First-principles data

Task: estimate the PET-OMat-S (machine-learned potential) result for trigonal ScHf₂N₃ (P-3m1, #164) (remark: without LO-TO splitting).
Answer: top zone-centre optical mode 510 cm^-1

Task: estimate the r2SCAN+rVV10 result for monoclinic Nb₂Sn₂TeS₅Se₂ (Cm, #8).
Answer: crystal density 4.950 g/cm^3, mean NN distance 2.515 Å, length of lattice vector a 12.10 Å, lattice parameter b 7.246 Å, unit-cell edge length c 8.947 Å and β angle of the conventional unit cell 132.0 degrees

Q: What does SevenNet-l3i5 (machine-learned potential) give for monoclinic Mg₄Zr₄Pd₃Pt₅ (Cm, #8)?
A: The G_H is 26.42 GPa, the Young's modulus (Voigt–Reuss–Hill average) is 74.09 GPa, the Γ-point frequency of the computational cell's topmost phonon branch is 305.5 cm^-1, the energy relative to the composition-weighted average of MgZrPd₂ and MgZrPt₂ in their P63/mmc forms is -18.17 meV atom⁻¹, the Hill-averaged Poisson ratio is 0.402 and the aggregate compressional wave velocity V_P is 4.032 km/s.

Task: estimate the HSE06 result for orthorhombic BiSeO₃Cl (P2₁2₁2₁, #19).
Answer: theoretical widest gap in the density of states around E_F 4.872 eV and theoretical ε(lowest unoccupied) − ε(highest occupied) 4.872 eV

Task: estimate the HSE06 result for an In dopant on a Sn site in monoclinic SnGe₁₁ (Cm, #8) (1 in 4).
Answer: average DOS within approximately ±0.4 eV of the Fermi level 0.090 states/eV per atom

Task: estimate the r2SCAN+SOC result for CaPt4Ge2 (P42/mnm).
Answer: theoretical energy gap 0.00 eV

Q: What does r2SCAN give for a neutral vacant Te site in triclinic Pb₃S₂Te (P-1, #2) (24-atom cell, from the pure elements)?
A: The formation energy E_f is 2.00 eV.

Q: What does r2SCAN+rVV10 give for a Pd dopant on a Ni site in hexagonal LaIr₃Ni₂ (P6/mmm, #191) (1 in 12)?
A: The substitution energy E_sub is 0.23 eV.

Q: What does HSE06 give for the (110) face of tetragonal CsRb₄Br₅ (I4/mmm, #139) (3.5 Å film)?
A: The theoretical energy gap is 5.12 eV.

Q: What does PBEsol give for tetragonal Cu₂Te₂O₅Cl₂ (P-4, #81) (remark: not the ground state)?
A: The theoretical widest gap in the density of states around E_F is 1.184 eV and the theoretical ε(lowest unoccupied) − ε(highest occupied) is 0.177 eV.

Task: estimate the PBEsol result for an isolated sheet of HfVS₂Se₂.
Answer: magnetic moment 0.18 μB/atom

Task: estimate the HSE06 result for the neutral O self-interstitial in orthorhombic Cs₂ZrO₃ (Cmcm, #63) (36-atom cell, from the pure elements) (remark: doubtful: it includes the strain energy of another functional's geometry).
Answer: formation energy E_f 0.02 eV